Computed values

r2SCAN with HSE06 band edges predicts that V3Pt/Ge (001) (remark: this method failed its lab check) has an n-type Schottky barrier of 0.66 eV and a p-type Schottky barrier of 0.00 eV.

r2SCAN+rVV10 gives two-layer Ca2CuO2Br2 a separation work of 0.28 J/m^2, an in-plane interlayer spring constant per unit area (k_∥) of 26.6 GPa/nm and a vdW gap between facing atomic planes of 2.724 Å.

r2SCAN+rVV10 with HSE06 band edges predicts that Im-3m Nb(110) on Cm InGa3N4(010) [wurtzite (11-20)] (remark: this method failed a lab check: a barrier's change between two metals on one substrate) has an n-type Schottky barrier of 0.00 eV and a p-type Schottky barrier of 2.18 eV.

r2SCAN with hybrid band edges predicts that Ga0.6Hf0.4O1.03N0.44 deposited on SiGe3 (remark: a learned potential made the glass; this method failed its lab check) has a conduction band discontinuity (Ga0.6Hf0.4O1.03N0.44 relative to SiGe3) of 0.94 eV and a valence band discontinuity (barrier for holes) of 2.383 eV.